Simulation summary

When CH3CH(CH3)OH* → CH3CH(CH2)OH* + H* on Mo(110) is calculated with harmonic transition-state theory on RPBE//rev-vdW-DF2, the log10(kf/s⁻¹) at 200 °C is 3.6, the log10(kf/s⁻¹) at 300 °C is 5.1, the log10(kf/s⁻¹) at 400 °C is 6.2, the log10 of the reverse rate constant in s⁻¹ at 300 °C, per site at unit coverages is 3.6 and the log10 of the probability of reaction per surface impingement from the gas at 300 °C is -11.0.